Calculated properties

monoclinic NiTi2S4 in P2/m | r²SCAN | magnetization M: 0.04 μ_B/atom
hexagonal GeSi3C4 in P63mc | r2SCAN+rVV10 | magnetization M: 0.00 μ_B/atom
GaAl3O6 in Pna21 | r²SCAN | magnetization M: 0.00 μ_B/atom
CeSmN2 in R-3m | r²SCAN (remark: 4f moments left out; the magnetic order is undecided) | largest site-resolved magnetic moment: 0.50 μ_B | μ0M: 0.00 T | magnitude of the spin polarization at the Fermi level: 0.00 % | E(lowest non-FM order) − E(FM): -3 meV per magnetic atom
orthorhombic Hf2Ni8ZnP in Pmmm | PBEsol | magnetization M: 0.00 μ_B/atom
cubic AlTi7N8 in Fm-3m, dilute Cu dopant | r²SCAN | Cu solution energy E_sol: 0.59 eV | copper solution energy E_sol at saturation: 0.59 eV | Cu solute misfit volume ΔV: 2.5 Å^3 | heat of solution at saturation minus that from the element: 0.00 eV
Ag2HgSiO4 in Fmm2, (100) surface | r²SCAN | surface formation energy: 0.48 J m-2
triclinic Sr23LaBiTe7O48 in P-1 | r2SCANh | average volume per atom: 14.9 Å3/atom
hexagonal niobium phosphide (NbP) in P-6m2 | r²SCAN | E_form: -1.10 eV/atom
monoclinic Pt14CuGe(1 2 -2) surface in P2 | r²SCAN | surface formation energy: 1.57 J m-2
hexagonal Hf2BN in P63/mmc | r²SCAN | G-modulus: 172 GPa | Young's modulus E: 415 GPa
tetragonal K4Ba(CN2)2S in I4/mmm | r²SCAN | G-modulus: 25 GPa | Young's modulus E: 63 GPa
cubic AgIn26As26I in F-43m | HSEsol | crystal density: 5.69 g cm⁻³ | E_compound − E_competing phases: 39 meV per atom
orthorhombic Ta11TcGe24 in Pmmm | r²SCAN | crystal density: 11.08 g cm⁻³ | E_compound − E_competing phases: 79 meV per atom | E_coh: 5.33 eV/atom | electronic DOS g(EF): 0.24 per eV per atom
monoclinic gallium(III) sulfide (Ga2S3) in P21 | r2SCAN+rVV10, without spin-orbit coupling, over all directions | me*: 0.39 m0
orthorhombic YGaC in Cmcm | r²SCAN | magnetization M: 0.00 μ_B/atom